Computed values

Task: estimate the optB88-vdW//r2SCAN+rVV10 result for the reaction [C4H10O3P]* + Mo(cht)(CO)3 → [C4H10O3P]Mo(cht)(CO)2* + CO (Mo(cht)(CO)3 = tricarbonyl(cycloheptatriene)molybdenum) at a full inhibitor layer of butylphosphonic acid (bound by BuPO3H2 + OH* → PC4H10O3* + H2O; 3.4 per nm²) on amorphous SiO2 with 4.1 OH per nm² (1.45 nm² cell) (remark: not checked against measurements; a spectator ligand has slipped on or left its metal; an unconfirmed saddle; one patch of a glass that a learned potential made; the slab has a lower form).
Answer: saddle-point energy relative to the isolated reactants 0.74 eV and Ea from the adsorbed state 1.71 eV

Task: estimate the rev-vdW-DF2//r2SCAN+rVV10 result for the reaction Hf(OiPr)4 → C12H27HfO4* + H* (by C-H scission; Hf(OiPr)4 = tetraisopropoxohafnium) at a full inhibitor layer of aniline (bound by aniline → C6H6N* + ½ H2; 1.9 per nm²), less one molecule per cell, on bare Ru(0001) (1.57 nm² cell) (remark: not checked against measurements).
Answer: saddle-point energy relative to the isolated reactants -1.25 eV, Ea from the adsorbed state 0.84 eV, ΔETS, inhibited minus uninhibited surface, each at its best site 0.80 eV and ΔE, separated reactants → adsorbed products -1.92 eV

Q: What does optB88-vdW//r2SCAN+rVV10 give for the reaction [C4H10N]* + HfCl4 → Cl* + [C4H10N]HfCl3 at a full inhibitor layer of butylamine (bound by BuNH2 + OH* → C4H10N* + H2O; 4.2 per nm²), less one molecule per cell, on amorphous HfO2 with 6.7 OH per nm² (1.19 nm² cell) (remark: not checked against measurements; from a constrained structure, not a true saddle; one patch of a glass that a learned potential made; the constraint may raise the top; the products lie above the transition state)?
A: The saddle-point energy relative to the isolated reactants is -1.05 eV.

Q: What does optB88-vdW//r2SCAN+rVV10 give for the reaction MoCl5 → MoCl4* + Cl* at a full inhibitor layer of 2,2,6,6-tetramethyl-3,5-heptanedione (enol) (bound by Hthd → C11H19O2* + ½ H2; 1.3 per nm²), less one molecule per cell, on clean (110) surface of tungsten (lateral cell area: 1.48 nm²) (remark: not checked against measurements; an unconfirmed saddle)?
A: The saddle-point energy relative to the isolated reactants is -6.31 eV and the ΔETS, inhibited minus uninhibited surface, each at its best site is -0.31 eV.

Q: What does rev-vdW-DF2//r2SCAN+rVV10 give for the reaction [C2H3O2]* + Ru(tmm)(CO)3 → [C2H3O2]Ru(tmm)(CO)2* + CO (Ru(tmm)(CO)3 = tricarbonyl(trimethylenemethane)ruthenium) at a full inhibitor layer of acetic acid (bound by AcOH + NH2* → C2H3O2* + NH3; 4.3 per nm²) on NH2/NH-terminated amorphous Si3N4 (4.3 NH2/nm², 4.3 NH/nm²) (lateral cell area: 1.16 nm²) (remark: not checked against measurements; an unconfirmed saddle; its edge-sharing tetrahedra may be unusually reactive; one patch of a glass that a learned potential made; the slab has a lower form)?
A: The saddle-point energy relative to the isolated reactants is 1.36 eV and the Ea from the adsorbed state is 1.92 eV.

Q: What does r2SCAN+rVV10 give for the reaction O-H* + Hf(NMe2)4 → O-Hf(NMe2)3* + HNMe2 (Hf(NMe2)4 = tetrakis(dimethylamido)hafnium) at a full inhibitor layer of acetylacetone (enol) (bound by Hacac + OH* → C5H7O2* + H2O; 3.6 per nm²), less one molecule per cell, on amorphous Al2O3 with 7.2 OH per nm² (1.11 nm² cell) (remark: not checked against measurements; an unconfirmed saddle; one patch of a glass that a learned potential made; the slab has a lower form)?
A: The saddle-point energy relative to the isolated reactants is 0.47 eV and the Ea from the adsorbed state is 1.27 eV.

Q: What does optB88-vdW//r2SCAN+rVV10 give for the reaction Hf(NMe2)4 → C8H23HfN4* + H* (by C-H scission; Hf(NMe2)4 = tetrakis(dimethylamido)hafnium) at a full inhibitor layer of trimethoxy(propyl)silane (bound by Si(nPr)(OMe)3 → SiC5H13O2* + CH2O* + ½ H2; 2.0 per nm²) on clean (110) surface of molybdenum (lateral cell area: 1.54 nm²) (remark: not checked against measurements; the inhibitors move aside, over an unknown barrier)?
A: The saddle-point energy relative to the isolated reactants is 0.28 eV, the Ea from the adsorbed state is 1.26 eV, the ΔETS, inhibited minus uninhibited surface, each at its best site is 3.05 eV and the ΔE, separated reactants → adsorbed products is -0.74 eV.